First-principles data

| Crystal | Space group | System | measured | Theory | Remark | Result |
|---|---|---|---|---|---|---|
| VTi5 | P-62m | - | - | SevenNet-0 (machine-learned potential) | - | cell volume per atom 16.8 A^3/atom |
| NiCoPdPt3Si3Ge3 | Pm | 1 + 1 superlattice | - | HSE12s | - | cell volume per atom 13.9 A^3/atom |
| CoFeMn4Ge2 | P-4m2 | 1 + 1 superlattice | - | DFT-PBEsol | doubtful: the average over energy may be far from the value at the Fermi level itself, and can even change the other way | DOS spin polarization near EF 58.63 % |
| Ni2CuSn | Amm2 | - | - | SOGGA | - | average DOS within approximately ±0.4 eV of the Fermi level 0.588 states/eV per atom |
| RbNdS2 | R-3m | - | - | TASK | - | net spin moment 0.75 Bohr magnetons per atom |
| MnCu4ZnAl2 | P4/mmm | - | - | PET-OMat-S (machine-learned potential) | - | bulk modulus 120 GPa |
| Cr2FeAl | Immm | - | - | DFT-r2SCAN | - | average DOS within approximately ±0.4 eV of the Fermi level 0.670 states/eV per atom |
| SnCdPb2Se4 | P2/m | - | - | DFT-PBEsol | - | ΔEf -0.49 eV/atom |
| InAlAu2Hf4 | P4/nmm | 2 + 2 superlattice | - | PET-OMat-S (machine-learned potential) | - | VRH shear modulus G 34.78 GPa; Hill Young's modulus EH 94.79 GPa; VRH Poisson's ratio 0.363; polycrystalline longitudinal sound velocity 3.493 km/s; vt (polycrystal) 1.622 km/s; Debye temperature ΘD from the average sound velocity 201.6 K |
| InPdNiCoSb | Pmc21 | 2 + 2 superlattice | - | PET-OMat-S (machine-learned potential) | - | ΔEf -0.16 eV/atom |
| WNi4CoFe2 | P4/mmm | 1 + 1 superlattice | - | GAM | - | ΔEf 0.07 eV/atom |
| ZnZrHfN | Amm2 | 1 + 1 superlattice | - | SG4 | - | average DOS within approximately ±0.4 eV of the Fermi level 0.430 states/eV per atom |
| PbAt2 | - | nanosheet, two layers, turned 180°, At over At | - | TPSS | - | electron affinity 3.78 eV |
| TiHfI5Br | Cm | 1 + 1 superlattice | - | rev-vdW-DF2 | doubtful: the k-mesh, or the interpolation on it, may be too coarse | DOS spin polarization near EF 53.88 %; maximum atom-resolved spin moment 0.668 μB |
| PbSrH2O2ClBr | P3m1 | 1 + 1 superlattice | - | MACE-MPA-0 (machine-learned potential) | - | c44 10.67 GPa; max. Γ phonon freq. (computed cell) 3647 1/cm; VRH Poisson's ratio 0.332; polycrystalline longitudinal sound velocity 3.508 km/s; vt (polycrystal) 1.760 km/s; Debye temperature ΘD from the average sound velocity 215.4 K |
| AuRbC2 | P4/mmm | - | - | PBEsol+D3 | - | cell volume per atom 25.0 A^3/atom |
| GaAlPd2 | P4/mmm | 2 + 2 superlattice | - | DFT (LDA) | - | average DOS within approximately ±0.4 eV of the Fermi level 0.330 states/eV per atom |
| SnCo2Ca2Si | P4mm | 1 + 1 superlattice | - | DFT-PBEsol | - | average DOS within approximately ±0.4 eV of the Fermi level 0.788 states/eV per atom |
| In2BrCl | Pmmn | 4 + 4 superlattice | - | DFT-PBEsol | doubtful | electron band mass 0.24 mₑ |
| Ba2Ga6SiGe | Amm2 | 1 + 1 superlattice | - | DFT-PBEsol | - | ΔEf -0.43 eV/atom |
| AlCsAsH | P3m1 | - | - | DFT-PBEsol | - | electron band mass 0.18 mₑ |
| Pt2TiS6 | R-3 | - | - | vdW-DF-cx | - | calculated band gap 0.90 eV |
| cubic Laves phase Al2La | - | - | C11 144 GPa | DFT-r2SCAN | - | average DOS within approximately ±0.4 eV of the Fermi level 0.523 states/eV per atom; VRH shear modulus G 49.52 GPa; Hill Young's modulus EH 120.4 GPa; c11 148.0 GPa; c12 31.92 GPa; c44 44.54 GPa |
| Pt2NdGe2 | I4/mmm | - | - | mBEEF | - | net spin moment 0.70 Bohr magnetons per atom |